DFT results

| Crystal | System | Theory | Remark | Result |
|---|---|---|---|---|
| the reaction Ru(C6H6)(chd)* → Ru(cyclo[CH2CHCHCHCHCH])(C6H6)* + H* on Al-terminated RuAl(100) precovered with 1.9 CH3CH(CH2)CH3 per nm² | 1.61 nm² cell, chd: 1,3-cyclohexadiene | RPBE//rev-vdW-DF2 | the reactant is unbound in this method, so this means little | activation barrier from the adsorbed reactant 1.26 eV |
| the reaction Al(N(CH3)2)2I* → Al(N(CH3)2)2* + I* on Al/Cu-terminated θ-CuAl2(101) | - | r2SCAN+rVV10//rev-vdW-DF2 | the same calculation in rev-vdW-DF2 missed its lab check | activation barrier from the adsorbed reactant 0.57 eV; energy of the transition state relative to the gas-phase reactant -2.26 eV |
| dissociation of SiH2Cl2* into SiH2Cl* and Cl* on the Si-terminated C54 TiSi2(111) surface precovered with 15.4 F atoms/nm² | 1.36 nm² cell | rev-vdW-DF2 | this method missed its lab check on clean surfaces' barriers; the surface itself rearranges; the layer rearranges into a lower form than its reference; the layer has a lower arrangement that the search missed; counts from the reactant's rearranged layer; may include a further rebuilding of the surface | activation barrier from the adsorbed reactant 1.59 eV |
| Al(CH3)ClF(ads) → AlClF(ads) + CH3(ads) on Al-terminated ZrAl3-type ZrAl3(110) | - | optB88-vdW//rev-vdW-DF2 | the same calculation in rev-vdW-DF2 missed its lab check; the top lies below the separated reactants or products | activation barrier from the adsorbed reactant 0.38 eV; energy of the transition state relative to the gas-phase reactant -1.61 eV |
| reaction Rh(acac)(cod)* → Rh(cod)* + acac* on Rh(111) precovered with 7.6 O per nm² | 1.57 nm² cell, acac: acetylacetonate, cod: 1,5-cyclooctadiene | r2SCAN+rVV10//rev-vdW-DF2 | the same calculation in rev-vdW-DF2 missed its lab check on clean surfaces' barriers; the layer rearranges into a higher form than its reference, and a lower one may exist; the layer has a lower arrangement that the search missed; the search may have missed a lower arrangement of the layer; the slab's lower magnetic state isn't used | activation barrier from the adsorbed reactant 1.05 eV |
| reaction Mo(PhMe)2* → Mo(PhMe)* + PhMe* on Mo(110) precovered with 9.1 H per nm² | 1.75 nm² cell | r2SCAN+rVV10//rev-vdW-DF2 | the same calculation in rev-vdW-DF2 missed its lab check on clean surfaces' barriers; the path may rise further; only an estimate, as no saddle converged | activation barrier from the adsorbed reactant 0.73 eV |
| decomposition of SiH3N(CH3)2* to N(CH3)2* + SiH3* on t-MoSi2(112) with Si termination and a precoverage of 16.9 Si/nm² | 1.24 nm² cell | rev-vdW-DF2 | this method missed its lab check on clean surfaces' barriers; the surface itself rearranges; the layer has a lower arrangement that the search missed; the layer rearranges into a lower form than its reference | activation barrier from the adsorbed reactant 0.46 eV |
| loss of one O atom from adsorbed HCO to the surface, forming CH* and O*, on Al-terminated NiAl(100) | - | RPBE//rev-vdW-DF2 | - | activation barrier from the adsorbed reactant 0.44 eV |